Calculations on zinc-blende BeSe (F-43m) (at 4 GPa) with DFT (LDA) yield a computed min. direct gap of 4.760 eV. Experimentally, BeSe (zincblende, F-43m) at ambient pressure has a smallest direct gap of 5.5 eV (direct gap at zone centre).
With DFT-r2SCAN, we obtain for C1 N2 Ta2 W1 (P$\bar{6}$m2) a near-Fermi-level density of states (DOS, window half-width ≈ 0.2 eV) of 0.224 states/eV per atom, a free-carrier plasma energy averaged over all directions of 1.786 eV, a bare in-plane plasma frequency ω$_p$,ab of 2.123 eV, a Drude plasma energy ħω_p along the c axis of 0.745 eV, a direction-averaged resistivity scaling figure of merit (ρ$_{0λ}$) of 35.52 10⁻¹⁶ Ω m² and a basal-plane ρλ of 25.14 10⁻¹⁶ Ω m².
With PET-OMAD-S (machine-learned potential), we obtain for Cd1 Se2 Sn1 (R$\bar{3}$m) a C44 of 29.07 GPa, a Voigt-Reuss-Hill Poisson ratio ν$_{VRH}$ of 0.330, an isotropic aggregate V$_P$ of 3.677 km s⁻¹, a v$_t$ (polycrystal) of 1.851 km s⁻¹ and a θ$_D$ from the mean sound velocity of 213.3 K.
Calculations on B1 Ga1 P2 (P$\bar{4}$m2) with DFT (LDA) (remark: doubtful: the gap is so narrow that the bands may be inverted) yield a direction-averaged hole mass m$_h$ (harmonic mean) of 0.255 m_0.